Computed values

With PBEsol, we obtain for lead metaantimonate [P-31m] a calculated smallest direct gap of 2.333 eV.
Calculations on Ta2FeCa3O9 [C2] with PBE+U yield an a-axis lattice constant of 9.438 Å, a lattice constant b of 5.664 Å, a cell length c of 7.027 Å and an angle β between the conventional lattice vectors a and c of 92.40 °.
With PBE, we obtain for Pb2ScSbO6 [P4/mmm] a second-order elastic constant C13 of 86.41 GPa, a second-order elastic constant C33 of 255.5 GPa, a second-order elastic constant C44 of 76.23 GPa, a Poisson's ratio (Hill) of 0.267, a v_L (polycrystal) of 5.473 km/s and a polycrystalline transverse sound velocity of 3.086 km/s.
Calculations on NiMo [R-3m] with PBE yield a calculated energy gap of 0.00 eV.